Simulation summary

ZrAgAl (P-6m2), -0.75% uniaxial strain along [0001]; r2SCAN meta-GGA; DOS within ~0.2 eV of EF 0.595 states/eV per atom; Fermi-surface average of vF 3.969 10⁵ m/s; elastic strain energy 0.452 meV per atom; uniaxial stress (+ tensile, − compressive) -0.695 GPa
AgIr2Sn2 (No. 164); r2SCAN meta-GGA; DOS within ~0.2 eV of EF 0.466 states/eV per atom; Drude ħω_p (rms average over x, y and z) 5.872 eV; intraband plasma frequency ωp (E ∥ ab) 6.515 eV; free-carrier plasma energy in the c direction 4.309 eV; orientation-averaged ρλ product 11.01 10⁻¹⁶ Ω m²; ρ0λ within the basal plane 8.884 10⁻¹⁶ Ω m²
Ti4Cr (No. 87), +3% equibiaxial strain in (001); HSE06 hybrid DFT; DOS within ~0.2 eV of EF 0.638 states/eV per atom; elastic strain energy 22.02 meV per atom; mean in-plane stress σ∥ (positive = tensile) 7.187 GPa
In2GaAs2Sb (No. 164), +2.25% [0001]/[1-100] shear strain; DFT (PBEsol); DOS within ~0.2 eV of EF 0.471 states/eV per atom; elastic strain energy 1.169 meV per atom; shear stress component 0.803 GPa